Simulation summary

Pb3SnSe4, (110) film, about 12 Å thick ({100} on the underlying cubic axes), with Cd for the outermost Sn; r²SCAN; ionization potential: 4.15 eV
Bi2Ni4Zr3Sb2 in Fmm2, Nb at the Zr position (Nb_Zr) (site 2 of 2), sublattice concentration 1/9; r²SCAN; lattice constant a: 8.635 Å; lattice constant b: 8.633 Å; lattice constant c: 12.18 Å; mean distance from the doped site to its 4 nearest neighbours: 2.518 Å; change in volume per atom: -0.677 %
AlNiPdHf in P63mc; r2SCAN+rVV10; density of states within about 0.2 eV of the Fermi level: 0.551 states/eV per atom
Sc5PSe4 in I4/m, (100) surface, 4.3 Å film; r²SCAN; surface energy: 0.92 J/m2
Cu2CdGeSe4 (copper cadmium germanium selenide) in Pc, Al at the Cd position (Al_Cd), sublattice concentration 1/4; PBEsol; substitution energy: -0.08 eV
Mg2GeO4 in Fd-3m, B substituting for Ge, 1 in 8; PBEsol; net spin moment of the cell: 0.999 μB; largest spin moment on one atom: 0.171 μB
Bi2SnBa2 in P4/mbm; r2SCAN+SOC (remark: doubtful: it includes the strain energy of another functional's geometry); formation energy: -0.81 eV/atom
Ta2O5 in Pbam; PBEsol; formation energy: -2.81 eV/atom [expt.: Ta2O5 (phase not stated): formation enthalpy = -2047 kJ/mol (298 K)]
NiPt2HfSi4 in Pm; optB88-vdW; density of states within about 0.4 eV of the Fermi level: 0.351 states/eV per atom
BeRbCl3 in Cmc21, neutral H interstitial (H_i), 30-atom supercell; PBEsol+D3(BJ); calculated widest gap near the Fermi level: 2.412 eV; calculated gap between filled and empty levels: 2.412 eV
Ga5Mn2(100) surface in P4/mbm, film 13.0 angstroms in thickness; r²SCAN; magnetic moment: 0.77 μB/atom
EuGe2-type barium disilicide; r²SCAN; density of states within about 0.4 eV of the Fermi level: 0.295 states/eV per atom